{"formula": "LaMoO3", "sg": "Pnma", "xc": "r2SCAN+U+rVV10", "net magnetic moment [μB per atom]": 0.0}
{"formula": "K2NaVF6", "sg": "Fm-3m", "xc": "r2SCAN+U", "remark": "the magnetic order is undecided", "net magnetic moment [μB per atom]": 0.2}
{"formula": "Sr2NiFeN2", "sg": "P4_2/mnm", "xc": "r2SCAN meta-GGA", "net magnetic moment [μB per atom]": 0.0}
{"formula": "TiBe2C2", "sg": "I4/mmm", "xc": "r2SCAN meta-GGA", "net magnetic moment [μB per atom]": 0.0}
{"formula": "Tl2NbVBr6", "sg": "P21/m", "xc": "r2SCAN+U+rVV10", "net magnetic moment [μB per atom]": 0.0}
{"formula": "Na2CrO2", "sg": "P2_1/m", "xc": "r2SCAN meta-GGA", "net magnetic moment [μB per atom]": 0.1}
{"formula": "KLi2Bi", "sg": "R-3m", "xc": "r2SCAN meta-GGA", "net magnetic moment [μB per atom]": 0.0}
{"formula": "PtSeCl", "sg": "C2/m", "xc": "r2SCAN+rVV10", "net magnetic moment [μB per atom]": 0.0}
{"formula": "SrEuRu4Ge4", "sg": "P4/mmm", "xc": "r2SCAN meta-GGA", "net magnetic moment [μB per atom]": 0.0}
{"formula": "LiLa2FeO6", "sg": "P2_1/c", "xc": "DFT (PBE)", "net magnetic moment [μB per atom]": 0.0}
{"formula": "V7As", "sg": "Im-3m", "xc": "DFT (PBEsol)", "net magnetic moment [μB per atom]": 0.0}
{"formula": "LiPd2F6", "sg": "P4_2nm", "xc": "r2SCAN meta-GGA", "net magnetic moment [μB per atom]": 0.0}
{"formula": "wolframite InTaO4", "sg": "P2/c", "xc": "HSE06 hybrid DFT", "net magnetic moment [μB per atom]": 0.0}
{"formula": "P3N3Br6", "sg": "Cm", "xc": "r2SCAN+D4", "net magnetic moment [μB per atom]": 0.0}
{"formula": "Mg4NiO5", "sg": "R-3m", "xc": "r2SCAN+U", "remark": "the magnetic order is undecided", "net magnetic moment [μB per atom]": 0.2}
{"formula": "LiLuSe2", "sg": "I4_1/amd", "xc": "HSE06 hybrid DFT", "net magnetic moment [μB per atom]": 0.0}
{"formula": "RaCu2ThSe4", "sg": "C2/m", "xc": "r2SCAN+rVV10", "net magnetic moment [μB per atom]": 0.0}
{"formula": "GdRh2Si", "sg": "Cmcm", "xc": "r2SCAN meta-GGA", "net magnetic moment [μB per atom]": 0.0}
{"formula": "K2PdBr2Cl2", "sg": "Cmmm", "xc": "r2SCAN+rVV10", "net magnetic moment [μB per atom]": 0.0}
{"formula": "CsPaSe3", "sg": "Cmcm", "xc": "r2SCAN+rVV10", "net magnetic moment [μB per atom]": 0.0}
{"formula": "La2Pt2Sb", "sg": "Immm", "xc": "r2SCAN meta-GGA", "net magnetic moment [μB per atom]": 0.0}
{"formula": "Na3Y(CO3)3", "sg": "Ama2", "xc": "HSE06 hybrid DFT", "net magnetic moment [μB per atom]": 0.0}
{"formula": "Zr2NiAl3", "sg": "R-3m", "xc": "r2SCAN meta-GGA", "net magnetic moment [μB per atom]": 0.0}
{"formula": "CsNbCl3", "sg": "P6_3/mmc", "xc": "r2SCAN meta-GGA", "net magnetic moment [μB per atom]": 0.0}